| formula | system | theory | remark | energy relative to 4 perovskite CaHfO3 + 1 rock-salt CaO [meV per formula unit] |
|---|---|---|---|---|
| Ruddlesden-Popper Ca5Hf4O13 | stress-free | DFT (PBEsol) | not checked against measurements | 214.3 |